First-principles data

Q: What does PBEsol on rescaled r2SCAN geometries (VASP) give for Be substituting for In at the (111) coherent twin boundary in InP (space group F-43m) (a rotation twin, charge -1, relative to its site in the bulk on the polar fault's lower-energy side) (remark: not checked against measurements; uncertain by about 0.005 eV from the potential step across the fault)?
A: The relative energy of the site in a hexagonally stacked layer 1.3 Å from the fault centre towards the anion-terminated face is 0.038 eV, the segregation energy in a cubic-stacked layer 2.1 Å from the fault centre towards the cation face is 0.014 eV and the E_site (cubic stacking, 4.7 Å from the fault midplane toward the anion face) is 0.002 eV.